Computed values

crystal & space group & method & formation energy [eV/atom] \\
\hline
B$_6$Cr$_4$O$_{15}$ & P2$_1$, no. 4 & r2SCAN+U & -2.53 \\
Pd3Pb2S2 & Cmcm & r2SCAN & -0.48 \\
Co$_4$LuMn & P6/mmm, no. 191 & r2SCAN & -0.12 \\
KMo$_2$O$_6$Sr & I$\bar{4}$m2, no. 119 & r2SCAN+U & -2.38 \\
LaPdGa2 & Cmcm & r2SCAN & -0.80 \\
Cu$_3$Ho$_2$PtSi$_4$ & P$\bar{4}$m2, no. 115 & r2SCAN & -0.76 \\
InLiSn$_2$ & P2$_1$2$_1$2$_1$, no. 19 & r2SCAN & -0.15 \\
beta-copper(II) pyroarsenate & - & r2SCAN & -1.09 \\